Simulation summary

Calculations on tetragonal MgPd2Ga4 (P42/mnm) with r²SCAN yield a permittivity at 633 nm (ε1) of -8.5 and a permittivity at 633 nm (ε2) of 36.
Calculations on monoclinic Y4ZnPSe2 (P2/m) with r²SCAN yield a permittivity at 633 nm (ε1) of 0.77 and a permittivity at 633 nm (ε2) of 6.8.
Calculations on CaNiAs2 (I4/mmm) with r²SCAN yield a permittivity at 633 nm (ε1) of -9.2 and a permittivity at 633 nm (ε2) of 9.7.
Calculations on trigonal PdPt3In2Te6 (P-3m1) with r2SCAN+rVV10 yield a permittivity at 633 nm (ε1) of 0.42 and a permittivity at 633 nm (ε2) of 24.